Formula, Case, Functional, Remark, Result
dissociation of Al(CH₃)₃* into Al(CH₃)₂* and CH₃* on the Al-terminated RuAl(100) slab precovered by CO at 11.2 per nm², slab cell with a surface area of 1.07 nm², harmonic transition-state theory on optB88-vdW//rev-vdW-DF2, "the same calculation in rev-vdW-DF2 missed its lab check on clean surfaces' barriers; the layer rearranges into a higher form than its reference, and a lower one may exist; an adsorbed state may be short-lived; the surface itself rearranges; the path may rise further; only an estimate, as no saddle converged", "log10 of the backward rate constant in s⁻¹ (300 °C, per site at unit coverages) -8.3"
reaction Ta(NH3)Cp(CO)2* → TaCp(CO)2* + NH3* on N-terminated ε-TaN(10-11), -, harmonic transition-state theory on optB88-vdW//rev-vdW-DF2, the same calculation in rev-vdW-DF2 missed its lab check on barriers; a pose with a barely broken bond is lower; further bonds break past the saddle, "log10 of the backward rate constant in s⁻¹ (300 °C, per site at unit coverages) 1.1"
dissociation of adsorbed BH₂F into adsorbed BH₂ and F on Pt(111), -, harmonic transition-state theory on optB88-vdW//rev-vdW-DF2, "the same calculation in rev-vdW-DF2 missed its lab check on barriers; only an estimate, as no saddle converged; a reactant or product has no intact minimum", "log10 of the backward rate constant in s⁻¹ (300 °C, per site at unit coverages) 13.1"
the reaction Mo(HBr)(NH)Br3* → Mo(NH)Br3* + HBr* on Mo/N-terminated β-Mo2N(001), -, harmonic transition-state theory on optB88-vdW//rev-vdW-DF2, the same calculation in rev-vdW-DF2 missed its lab check on barriers; the program warned about an electronic state, "log10 of the backward rate constant in s⁻¹ (300 °C, per site at unit coverages) 5.1"
"Si₃H₈(ads) → SiH₃SiH₂SiH₂(ads) + H(ads) on Ni-terminated δ-Ni₂Si(100) (axes b < a < c), Si-precovered at 13.4 nm⁻²", slab cell with a surface area of 1.05 nm², harmonic transition-state theory on RPBE//rev-vdW-DF2, the surface itself rearranges, "log10 of the backward rate constant in s⁻¹ (300 °C, per site at unit coverages) -4.8; log10 of the reaction probability per collision from the gas (300 °C) -13.3"
reaction cyclo[CCCHCHCH]* → CHCHCHCC* on Al/Cu-terminated η2-CuAl(001) (axes b < c < a), -, harmonic transition-state theory on rev-vdW-DF2, this method missed its lab check on barriers; the surface itself rearranges, log10 of the backward rate constant in s⁻¹ (300 °C) 8.5
reaction CH₃OH* + F* → CH₃O* + HF* on Ru(0001) precovered with 11.8 F per nm², slab cell with a surface area of 1.02 nm², harmonic transition-state theory on RPBE//rev-vdW-DF2, "an adsorbed state may be short-lived; only an estimate, as no saddle converged", "log10 of the backward rate constant in s⁻¹ (300 °C, per site at unit coverages) 3.1"
"dissociation of adsorbed AlH(CH₃)₂ into adsorbed Al(CH₃)₂ and H on the Ta-covered, Al-terminated Al₃Ta(110) surface (17.9 Ta nm⁻²)", slab cell with a surface area of 1.4 nm², harmonic transition-state theory on RPBE//rev-vdW-DF2, -, "log10 of the backward rate constant in s⁻¹ (300 °C, per site at unit coverages) 8.1; log10 of the reaction probability per collision from the gas (300 °C) 0.0"
the reaction Si2H6* → SiH3SiH2* + H* on Ni/Si-terminated NiSi(111) precovered with 1.9 Me-amd per nm², "1.54 nm² cell, Me-amd: N,N'-dimethylacetamidinate", harmonic transition-state theory on rev-vdW-DF2, "this method missed its lab check on clean surfaces' barriers; the layer rearranges into a higher form than its reference, and a lower one may exist; the search may have missed a lower arrangement of the layer; getting through the layer probably has a higher barrier", "log10 of the backward rate constant in s⁻¹ (300 °C, per site at unit coverages) 1.3; log10 of the reaction probability per collision from the gas (300 °C, if the layer doesn't block it) -1.4"
the reaction CoH(PF3)4* → Co(PF3)4* + H* on Si-terminated CoSi2(111) precovered with 6.1 Si per nm², 1.49 nm² cell, harmonic transition-state theory on rev-vdW-DF2, "this method missed its lab check on clean surfaces' barriers; the surface itself rearranges; the barrier may be too low, as DFT didn't follow the whole path", "log10 of the backward rate constant in s⁻¹ (300 °C, per site at unit coverages) 0.7"
"dissociation of adsorbed NiCl₂ into adsorbed NiCl and Cl on the I-covered, Si-terminated NiSi₂(111) surface (6.1 I nm⁻²)", slab cell with a surface area of 1.15 nm², harmonic transition-state theory on optB88-vdW//rev-vdW-DF2, the same calculation in rev-vdW-DF2 missed its lab check on clean surfaces' barriers; an adsorbed state may be short-lived; further bonds break past the saddle, "log10 of the backward rate constant in s⁻¹ (300 °C, per site at unit coverages) 9.1"
reaction IrO(EtCp)* → Ir(EtCp)* + O* on Ir(100), -, harmonic transition-state theory on optB88-vdW//rev-vdW-DF2, the same calculation in rev-vdW-DF2 missed its lab check on barriers, "log10 of the backward rate constant in s⁻¹ (300 °C, per site at unit coverages) 3.0"